{"compound": "pristine Ru(0001) compared to a-HfO2 with a surface OH density of 6.7 per nm²", "system": "initial uptake of tetrakis(dimethylamido)hafnium after the inhibitor thiophene (100 Pa; a full layer wherever it stays), precursor partial pressure 10 Pa", "method": "transition-state theory on rev-vdW-DF2//r2SCAN+rVV10 (no better than guessing on published processes)", "remark": "this method missed its lab check on sticking probabilities; first steps on ideal surfaces, not a film's selectivity; one patch of a glass that a learned potential made; this approach missed its lab check on selectivity; uptake on Ru(0001) is rough", "log10 of the uptake rate on Ru(0001) over that on HfO2 (150 °C)": -5.8, "log10 of the uptake rate on Ru(0001) over that on HfO2 (250 °C)": -6.7, "log10 of the uptake rate on Ru(0001) over that on HfO2 (350 °C)": -7.1}